Computed values

AlN(10-10), with one NH2 on each top Al and one H on each top N, band of the Hf-Cl stretch of Cl bonded to Hf (one mode per cell) at the reacting site after the step N-H* + HfCl4 → N-HfCl3* + HCl, 0.9 nm² cell by DFT-PBEsol (remark: the product may have lower forms; less sure, as it couples to atoms that were held) → vibrational frequency in the harmonic approximation 360 cm⁻¹
Si(100)-2×1 fully covered by F-Si-Si-F dimers, recoil ejection of F from the surface, kick 50° from the outward normal at a random open azimuth to the F atom, which has 1 F-Si bond to the surface and is outermost, 1.18 nm² cell at 0 K, one trajectory after a recoil of 9.212 eV by r2SCAN molecular dynamics → increase in potential energy at t = 9.76 fs 2.14 eV, increase in potential energy at t = 22.88 fs 4.47 eV, increase in potential energy at t = 44.21 fs 6.02 eV, increase in potential energy at t = 64.37 fs 6.00 eV, increase in potential energy at t = 83.08 fs 6.10 eV
a-InGaZnO (In:Ga:Zn = 5:1:3), O atom (bonded to 2 In and 2 Zn at 1.94 to 2.26 Å), defect-free, melt-quenched sample 4 by r2SCAN with semicore states (remark: such values missed their lab check; a learned potential made the glass) → nuclear quadrupole coupling constant C_Q of ¹⁷O -0.77 MHz
gas-phase reaction SeH(NH2) → Se + NH3 by ωB97M-V//PBE0-D3(BJ) (remark: not checked against measurements; the products need a change of spin) → one-step activation enthalpy at 298 K 157.7 kJ/mol, activation Gibbs energy ΔG‡ at 298 K and 1 bar for a single step 158 kJ/mol, activation Gibbs energy ΔG‡ at 500 K and 1 bar for a single step 158 kJ/mol, activation Gibbs energy ΔG‡ at 700 K and 1 bar for a single step 159 kJ/mol
Ti2N [P42/mnm], molybdenum diffusion by exchange with a vacancy, occupying the Ti lattice site, associated with a missing Ti atom by optB86b-vdW on r2SCAN geometries (remark: not checked against measurements) → solute–vacancy binding energy (positive = attractive) 0.22 eV
a-InGaZnO (In:Ga:Zn = 10:1:1), O atom (neighbours In at 2.05 Å (which has 3 O), In at 2.08 Å (6 O), In at 2.15 Å (5 O); 4.97 Å from the defect) at an O vacancy holding one H (charge 0; as H on metal; the missing O was bonded to 3 In; nearest metals In at 2.1 Å, In at 2.1 Å, In at 3.1 Å, In at 3.7 Å and Ga at 3.7 Å) by HSE06 on r2SCAN geometries (remark: a learned potential made the glass; it may ionize in a larger cell; this form is never the stable one in HSE06) → local s spin magnetization inside the PAW sphere 0.008 electrons, p component of the local spin magnetization in the PAW sphere 0.037 electrons
CO on clean CoSi2(111) with a Si-Co-Si trilayer termination, intact molecule, surface coverage 0.91 nm^-2 by rev-vdW-DF2 (remark: not checked against measurements) → E_ads (negative for stable adsorption) -1.74 eV
an isolated pair of neutral N and Os atoms, lowest electronic state found, relative to the separate atoms by scalar-relativistic MP2 (remark: not checked against measurements; lacks spin-orbit coupling, which matters here) → interatomic potential energy U(r) at r = 0.8 Å 131.7 eV, interatomic potential energy U(r) at r = 0.9 Å 71.72 eV, interatomic potential energy U(r) at r = 1 Å 37.69 eV, interatomic potential energy U(r) at r = 1.1 Å 17.88 eV, interatomic potential energy U(r) at r = 1.2 Å 6.196 eV, interatomic potential energy U(r) at r = 1.3 Å -0.734 eV
octafluorocyclobutane adsorbed on a free monolayer of MoS2, with one top S in 16 missing, intact molecule, surface coverage 0.72 nm^-2 by ωB97M-V//r2SCAN+rVV10 (remark: not checked against measurements) → E_ads (negative for stable adsorption) -0.43 eV
alpha-Al2O3 [R-3c], O_i, C2 geometry, q = -2 by DFT-r2SCAN → average distance between the defect O and its 3 neighbouring Al atoms in a supercell of 80 lattice sites sampled at a single k-point 1.875 Å, total spin moment m_spin 0 μB
gas-phase dissociative ionization e⁻ + GeH3(NHMe) → GeH2(NHMe)⁺ + H + 2 e⁻ by r2SCAN-D4//ωB97X-D3(BJ) (remark: not checked against measurements) → thermochemical onset at 0 K 9.95 eV
SiClF3 on Ni-terminated δ-Ni2Si(100), axes b < a < c by optB88-vdW//rev-vdW-DF2 (remark: the same calculation in rev-vdW-DF2 missed its lab check on binding energies) → harmonic Gibbs free energy of adsorption at 10 Pa and 200 °C 0.64 eV, harmonic Gibbs free energy of adsorption at 10 Pa and 300 °C 0.88 eV, harmonic Gibbs free energy of adsorption at 10 Pa and 400 °C 1.11 eV